Simulation summary

The reaction Zr(NMe2)4 → Zr(NMe2)3* + NMe2* (Zr(NMe2)4 = tetrakis(dimethylamido)zirconium) at a full inhibitor layer of acetic acid (bound by AcOH → C2H3O2* + ½ H2; 7.4 per nm²), less one molecule per cell, on pristine W(110) (1.48 nm² cell) was studied in optB88-vdW//r²SCAN+rVV10 (remark: not checked against measurements; a higher saddle may lie on the way; from a constrained structure, not a true saddle; the inhibitors move aside, over an unknown barrier), where its transition-state energy (relative to the separated reactants) equals 2.49 eV, its activation barrier (from the adsorbed state) equals 3.22 eV and its shift of the transition-state energy by the inhibitor (inhibited less uninhibited surface, each at its best site) equals 5.61 eV.
Within DFT-HSE06, the point defect Pb_Ga in beta-gallium oxide (space group C2/m) (in its lowest form at each charge) (remark: not checked against measurements) is found to have a transition level above valence band (+1/-1) of 3.37 eV, a pressure coefficient of the transition level's height above the valence band (+1/-1) of 29 meV/GPa and a pressure coefficient of the transition level's depth below the conduction band (+1/-1) of 17 meV/GPa.
An O atom (bonded to 2 In and 1 Ga at 1.81 to 2.14 Å) in amorphous mixed oxide of indium, gallium and zinc in the atomic proportions 3:1:2 (defect-free, quenched sample 1) was studied in HSE06 on r²SCAN geometries (remark: such values missed their lab check; a learned potential made the glass), where its quadrupole coupling C_Q of ¹⁷O equals 5.06 MHz.
Within LAK ΔSCF on r²SCAN geometries, an In atom (neighbours O at 2.08, 2.14, 2.16, 2.24, 2.26 and 2.29 Å; nearest metal Ga at 2.99 Å; 2.6 Å from the defect) at interstitial H (charge +1; as a hydroxyl; nearest metals In at 2.6 Å, In at 2.7 Å, In at 2.7 Å, Ga at 2.9 Å and In at 3.0 Å) in amorphous In-Ga-Zn oxide (In:Ga:Zn = 10:1:1) (remark: not checked against measurements; a learned potential made the glass; without the cell's charged background, about 0.2 eV higher per unit of positive charge) is found to have a core-level In 3d binding-energy shift (relative to its element's mean in the defect-free film) of 0.39 eV.
Within DFT-r2SCAN, interstitial oxygen in amorphous indium gallium oxide (In:Ga = 1:1) (at a site where it rests at charge 0 as a peroxide ion, with O bonded to In at 2.19 Å, In at 2.24 Å, Ga at 2.33 Å, and O bonded to Ga at 1.87 Å, In at 2.36 Å) (remark: a learned potential made the glass; not checked against measurements, and a related check on crystals missed; one site in one model) is found to have a transition level above valence band (0/-2) of 0.77 eV.
The reaction [C5H9O2]* + MoO2Cl2 → Cl* + [C5H9O2]MoO2Cl* at a full inhibitor layer of pivalic acid (bound by tBuCOOH → C5H9O2* + ½ H2; 3.9 per nm²) on bare TiN(100) (1.78 nm² cell) was studied in rev-vdW-DF2//r²SCAN+rVV10 (remark: not checked against measurements; from a constrained structure, not a true saddle; its electronic state is in doubt; the reference layer relaxed to a lower form), where its transition-state energy (relative to the separated reactants) equals 3.13 eV.
An In atom (with a share of the trapped electrons; neighbours O at 2.07, 2.15 and 2.42 Å; nearest metal Zn at 2.80 Å; 2.72 Å from the defect) at interstitial H (charge -1; as a hydroxyl; nearest metals Zn at 2.5 Å, Zn at 2.6 Å, In at 2.7 Å, In at 2.8 Å and Zn at 2.9 Å) in amorphous mixed oxide of indium, gallium and zinc in the atomic proportions 1:1:4 was studied in HSE06 on r²SCAN geometries (remark: such values missed their lab check, which had only other elements; a learned potential made the glass; it may ionize in a larger cell; metals trap two of the electrons, and in HSE06 such forms are almost never as stable as charge +1), where its quadrupole coupling C_Q of ¹¹⁵In equals -461 MHz and its field-gradient asymmetry η equals 0.58.
Within CCSD(T)//PBE0-D3(BJ), the gas-phase reaction BMe2(OiPr) → BMe2(OH) + propene (remark: not checked against measurements) is found to have an activation enthalpy at 298 K (one step) of 261.7 kJ/mol.